When the Al interstitial in MgGa$_2$GeN$_4$ [I$\bar{4}$2m] is calculated with r²SCAN (remark: with one Ge atom pushed out of its site), the insertion voltage V$_{ins}$ (one Al atom added) is -1.74 V and the relaxation volume of one Al interstitial is 22.4 Å³.

When interstitial Al in Pd5Si [C2/m] is calculated with r²SCAN, the insertion voltage V$_{ins}$ (one Al atom added) is 0.38 V, the relaxation volume of one Al interstitial is 32.6 Å³ and the change in total magnetic moment of the cell on adding one Al atom is 0.00 Bohr magnetons.